Calculated properties

rev-vdW-DF2 run on Ta₆Nb₂CN₃ in P2/m, No. 10, substitutional Mo impurity at the Nb site (Mo_{Nb}), 1 in 4 finished: density of states within about 0.4 eV of the Fermi level = 0.410 states/eV per atom